Calculated properties

According to HSE06 ΔSCF on r²SCAN+rVV10 geometries, an O atom (in C2H5O; bonded to C, and to 2 Zn of the surface) of reacted Si(OEt)4 (split into C6H15O3Si (on O and Zn) and C2H5O (on Zn)) on bare amorphous InGaZnO4 (coverage 0.86 per nm²) (remark: not checked against measurements; one small patch, and a learned potential made the glass; other products may be lower) has a ΔEB(O 1s) relative to O bound to C and Si in gaseous Si(OC₂H₅)₄ of -0.58 eV.